Simulation summary

Compound  Symmetry  Case  Theory  Remark  Result
TiVO<sub>4</sub>  Cmmm  under biaxial strain of -0.8% in the (100) plane  DFT-PBEsol  -  maximum distance from V to its first-shell neighbors 1.936 Å; (100) out-of-plane strain 0.292 %
HfVO<sub>4</sub>  P2<sub>1</sub>  under biaxial strain of +2% in the (010) plane  DFT-PBE  -  maximum distance from V to its first-shell neighbors 2.170 Å; (010) out-of-plane strain -2.034 %
MoVSn<sub>2</sub>Se<sub>8</sub>  Pm  under biaxial strain of +0.8% in the (001) plane  rev-vdW-DF2  -  maximum distance from V to its first-shell neighbors 2.610 Å; (001) out-of-plane strain -0.983 %
NbWV2O8  Cmm2  -2.4% biaxial strain in the (100) plane  DFT-PBEsol  -  maximum distance from V to its first-shell neighbors 2.014 Å; (100) out-of-plane strain 1.125 %
Li<sub>2</sub>VSe<sub>2</sub>  Fmm2  under biaxial strain of -1% in the (001) plane  DFT-PBEsol  -  maximum distance from V to its first-shell neighbors 2.498 Å; (001) out-of-plane strain 0.860 %
WVSi2  Pmm2  +2.4% biaxial strain in the (010) plane  DFT-PBE  -  maximum distance from V to its first-shell neighbors 2.499 Å; (010) out-of-plane strain -2.660 %
TaVO<sub>5</sub>  P2<sub>1</sub>/m  under biaxial strain of -2% in the (100) plane  DFT-PBE  -  maximum distance from V to its first-shell neighbors 1.994 Å; (100) out-of-plane strain 2.243 %
VTaSi<sub>2</sub>  Pmmm  under 10 GPa  DFT (LDA)  -  maximum distance from V to its first-shell neighbors 2.841 Å; relative volume change -4.707 %
WMo<sub>2</sub>VS<sub>8</sub>  Pmm2  -  PBE+D3(BJ)  -  maximum distance from V to its first-shell neighbors 2.353 Å
CoVO<sub>4</sub>  Cmmm  under biaxial strain of +0.5% in the (010) plane  DFT-PBEsol  -  maximum distance from V to its first-shell neighbors 1.885 Å; (010) out-of-plane strain -0.211 %
V2SnGe  Pmmm  at 4 GPa  DFT-PBEsol  -  maximum distance from V to its first-shell neighbors 3.009 Å; relative volume change -2.684 %
Ta<sub>2</sub>Nb<sub>2</sub>VN<sub>5</sub>  Imm2  under 2 GPa  DFT-PBEsol  -  maximum distance from V to its first-shell neighbors 2.187 Å; relative volume change -0.597 %
V<sub>2</sub>GeO<sub>4</sub>F<sub>2</sub>  Pnma  under biaxial strain of -1% in the (100) plane  DFT (r2SCAN)  -  maximum distance from V to its first-shell neighbors 2.010 Å; (100) out-of-plane strain 0.487 %
VPtNi  Imm2  +2% uniaxial strain along [100]  DFT-PBEsol  -  maximum distance from V to its first-shell neighbors 2.731 Å; avg. transverse strain ε<sub>T</sub> -0.636 %
WVO<sub>4</sub>  Cmmm  uniaxial strain ε = +1.2% along [100]  DFT-PBE  -  maximum distance from V to its first-shell neighbors 2.002 Å; avg. transverse strain ε<sub>T</sub> -0.224 %
β1-divanadium hydride  -  under biaxial strain of +1% in the (001) plane  DFT-PBEsol  -  maximum distance from V to its first-shell neighbors 1.775 Å; (001) out-of-plane strain -1.013 %
Ti<sub>3</sub>VO<sub>8</sub>  C222  -  DFT-PBEsol  -  maximum distance from V to its first-shell neighbors 1.945 Å
TaVMoSi<sub>6</sub>  P2  under 6 GPa  DFT-PBE  -  maximum distance from V to its first-shell neighbors 2.748 Å; relative volume change -2.990 %
HfVB2  Pmn21  -  DFT-PBEsol  -  maximum distance from V to its first-shell neighbors 2.301 Å
K<sub>2</sub>LiVS<sub>4</sub>  Fddd  -  DFT-PBEsol  -  maximum distance from V to its first-shell neighbors 2.148 Å
TiTaWVC<sub>2</sub>  Pm  uniaxial strain ε = +2.25% along [100]  DFT (r2SCAN)  -  maximum distance from V to its first-shell neighbors 2.121 Å; avg. transverse strain ε<sub>T</sub> -0.468 %
GaVTe<sub>4</sub>  P2/m  uniaxial strain ε = -1% along [001]  PBE+D3(BJ)  -  maximum distance from V to its first-shell neighbors 2.711 Å
NbVMoO8  Cm  -1% uniaxial strain along [001]  DFT (r2SCAN)  -  maximum distance from V to its first-shell neighbors 1.711 Å; avg. transverse strain ε<sub>T</sub> 0.187 %
InVSe<sub>4</sub>  Pmn2<sub>1</sub>  -  PBE+D3(BJ)  -  maximum distance from V to its first-shell neighbors 2.548 Å
PtV<sub>2</sub>P<sub>2</sub>Br<sub>2</sub>  C2/m  uniaxial strain ε = -1% along [100]  DFT-PBE  -  maximum distance from V to its first-shell neighbors 2.373 Å; avg. transverse strain ε<sub>T</sub> 0.386 %
VMo2NbO8  Pmmm  at 6 GPa  DFT (r2SCAN)  doubtful  maximum distance from V to its first-shell neighbors 1.961 Å; relative volume change -2.127 %
V<sub>3</sub>Co<sub>4</sub>NiSi<sub>4</sub>  Pm  under biaxial strain of -0.8% in the (001) plane  DFT-PBE  -  maximum distance from V to its first-shell neighbors 3.110 Å; (001) out-of-plane strain 0.733 %
W<sub>3</sub>VS<sub>8</sub>  Pmm2  -  PBE+D3(BJ)  -  maximum distance from V to its first-shell neighbors 2.363 Å
MgBiVO<sub>5</sub>  P2<sub>1</sub>/c  under biaxial strain of +1.6% in the (001) plane  DFT-PBEsol  -  maximum distance from V to its first-shell neighbors 1.737 Å; (001) out-of-plane strain -1.384 %
VCr<sub>3</sub>B<sub>3</sub>C  Amm2  -  DFT-PBEsol  -  maximum distance from V to its first-shell neighbors 2.277 Å
VCuO<sub>4</sub>  Imma  uniaxial strain ε = +3% along [001]  DFT (r2SCAN)  -  maximum distance from V to its first-shell neighbors 1.671 Å; avg. transverse strain ε<sub>T</sub> -0.118 %
VAsO<sub>5</sub> (vanadyl arsenate)  P-1  under biaxial strain of +2% in the (001) plane  PBE+D3(BJ)  -  maximum distance from V to its first-shell neighbors 1.562 Å; (001) out-of-plane strain -0.082 %